Computed values

HSEsol run on CdMg2Se3 in Cc, monoclinic finished: cell volume per atom = 26.5 A^3/atom